DFT results

When the reaction Si2H6* → SiH3SiH2* + H* on Si-terminated tetragonal WSi2(112) precovered with 6.4 Br per nm² (1.24 nm² cell) is calculated with harmonic transition-state theory on rev-vdW-DF2 (remark: this method missed its lab check on clean surfaces' barriers; the layer has a lower arrangement that the search missed; the saddle has no imaginary mode on a rigid slab; the surface itself rearranges; the saddle is mainly another motion than the bond's breaking), the base-10 logarithm of the reaction probability per incident gas molecule at 300 °C, if not blocked by the layer is -10.4.
When a Si atom (bonded to 4 O at 1.58 to 1.81 Å; 3.9 Å from the defect's centre; 3.0 Å into the amorphous SiO2 from the interface) at an O vacancy (charge +1; spin moment 1 μB; 4.6 Å into the amorphous SiO2 from the interface) in a stack of SiO2 on (1-100) 4H-SiC is calculated with hybrid DFT (HSE06) (remark: one small model of the interface; atoms move off their sites), the IAO atomic charge of silicon in the electronic ground state is 1.83 e.
When an O atom (bonded to 3 Ga at 1.88 to 1.91 Å) (the lower in coupling of 2 such) in amorphous InGaO_x (In/Ga = 1/5) (undefected host, quenched structure no. 5) is calculated with HSE06 on r2SCAN geometries (remark: such values missed their lab check; a learned potential made the glass), the nuclear quadrupole coupling constant C_Q of ¹⁷O is 6.03 MHz.
When intermediate, Si-O cleavage in Si(OSiH3)(OH)2-OSiH3 by H2O (aq), cluster model of SiO2 (no further explicit waters, etchant at 1 mol/L, associative path; at this point: adduct) is calculated with B3LYP-D4/C-PCM, the d(Si–O) for the bond to the leaving group is 1.716 angstrom.
When the point defect Au_Zr in monoclinic zirconium oxide (P2_1/c) (total magnetic moment 0 μB for q = -1 and 1 μB for q = -2) is calculated with DD-r2SCAN (remark: the host also self-traps holes; such values missed their lab check), the photoluminescence linewidth at 0 K for recombination of a valence-band hole with the defect in charge state -2 is 0.59 eV.
When silicon carbide (SiC) (P6_3mc) (6H phase, sheared along [2-1-10] on (0001), remaining stresses zero) is calculated with DFT (r2SCAN) (remark: this method missed its lab check; the crystal gives way abruptly), the ideal shear strength (ISS) taken as the first peak in true stress is 35.0 GPa.
When an O atom (bonded to 2 Hf at 1.89 to 2.01 Å with an angle of 116°; 2.7 Å from the defect's centre; 0.3 Å into the monoclinic HfO2 from the interface) at interstitial H (charge -1; 0.4 Å into the monoclinic HfO2 from the interface) in a stack of monoclinic HfO2(001) on amorphous SiO2 is calculated with PBEsol ΔSCF on HSE06 geometries (remark: atoms' shifts narrowly missed their lab check; one small model of the interface), the EB(O 1s) − mean EB(O 1s, interior of defect-free monoclinic HfO2) is -1.13 eV, the initial-state contribution to the O 1s core-level shift relative to the average line inside defect-free monoclinic HfO2 is -1.18 eV and the final-state (screening) contribution to the O 1s binding-energy shift with respect to the mean peak position inside the monoclinic HfO2 without the defect is 0.05 eV.
When the point defect Fe_Si in disilicon dinitride oxide (Si2N2O) (Cmc2_1) (total magnetic moment 5 μB for q = -1 and 4 μB for q = -2) is calculated with DD-r2SCAN (remark: such values missed their lab check), the lattice relaxation energy in charge state -1, starting from the relaxed structure of charge state -2 is 0.85 eV, the Huang–Rhys factor S for relaxation in charge state -1 from the geometry of charge state -2 is 14, the effective phonon frequency ħΩ for charge state -1 in the -1/-2 configuration coordinate diagram is 49 meV, the lattice relaxation energy in charge state -2, starting from the relaxed structure of charge state -1 is 0.81 eV, the Huang–Rhys factor S for relaxation in charge state -2 from the geometry of charge state -1 is 14 and the effective phonon frequency ħΩ for charge state -2 in the -1/-2 configuration coordinate diagram is 46 meV.
We ran transition-state theory on RPBE with r2SCAN+rVV10's prefactor on an adsorbed Mn monomer on Cu(110) stretched biaxially by 1.5% (remark: not checked against measurements) and found that its surface-diffusion hop rate per path, lowest-barrier direction, 25 °C is 1.2e+10 s⁻¹ and its surface-diffusion hop rate per path, lowest-barrier direction, 100 °C is 3.3e+10 s⁻¹.
When vacancy-assisted Cd migration in IrAl (Pm-3m) (substitutional on the Ir site, paired with V_Ir) is calculated with DFT (r2SCAN) (remark: not checked against measurements; the ideal crystal is unstable in this method; an upper bound; activation energies built on it missed their lab check), the Em (3D) is 4.88 eV and the energy of the highest solute–vacancy exchange transition state above the lowest-energy solute–vacancy pair is 1.27 eV.
We ran LAK on r2SCAN geometries on Ge-doped InGaZnO4 (R3m, 4% of Ga sites, 4.9×10²⁰ cm⁻³) (Ga and Zn on separate crystal planes, periodically arranged neutral dopants, cell fixed to the undoped r2SCAN one, spin-orbit interaction omitted) (remark: not checked against measurements) and found that its electron–dopant coupling strength (RMS matrix element × cell volume, Δk = 0.50 Å⁻¹, 0.80 eV from the CB edge) is 99 eV Å³.
When Ir(CH2CHCH2)3* + O* → Ir(CH2CHCH2)2(CH2CCH2)* + OH* on Ir(111) (5.0 O/nm² precoverage) (surface cell area 1.61 nm²) is calculated with RPBE//rev-vdW-DF2 (remark: the clean surface's cell may differ in width), the difference in gas-referenced transition-state energy between the covered and clean surfaces (covered − clean) is 0.33 eV.
We ran HSE06-D3//r2SCAN+rVV10 on EtSH adsorbed on fluorinated α-Al2O3(0001), with 5.1 terminal F and 5.1 bridging F per nm² (non-dissociative adsorption, θ = 0.73 nm⁻²) (remark: not checked against measurements) and found that its E_slab+ads − E_slab − E_ads,free is -1.04 eV.
When the aqueous-phase TS2 for H3O⁺ acid hydrolysis of the Ge-O bond in the GeO2 model cluster Ge(OGeH3)2(OH)-OGeH3 (3 further explicit waters, etchant at 1 mol/L, associative path; at this point: H transfer) is calculated with B3LYP-D4/C-PCM, the d(Ge–O) for the bond to the leaving group is 1.773 angstrom and the absolute value of the imaginary frequency is 544 cm⁻¹.
We ran DD-PBE0 on HSE06 geometries on Sn-site Re in rutile SnO2 (P4_2/mnm, No. 136) (charge +2, spin 1/2, about D2h symmetry, nucleus: Sn with 6 O at 2.04 to 2.14 Å, 3.22 Å from the atom with the most spin, mean of 2 alike) and found that its ∫(ρ↑ − ρ↓) dV over the atom's Voronoi cell is 0.021 electrons.
When Sc on Al's site next to Ti on Al's site in wurtzite AlN (P63mc) (in its lowest form at each charge) is calculated with hybrid DFT (HSE06) (remark: not checked against measurements), the ε(+1/0) − E_VBM at ΔV/V = -1.5% (hydrostatic) is 3.565 eV, the ε(+1/0) − E_VBM at ΔV/V = +1.5% (hydrostatic) is 3.491 eV, the (+1/0) charge transition level above the VBM at -2% biaxial strain in the (001) plane is 3.842 eV, the (+1/0) charge transition level above the VBM at +2% biaxial strain in the (001) plane is 3.207 eV, the ε(+1/0) − E_VBM for the lowest-energy orientation under [100] uniaxial stress at -1% strain is 3.586 eV and the ε(+1/0) − E_VBM for the lowest-energy orientation under [100] uniaxial stress at +1% strain is 3.458 eV.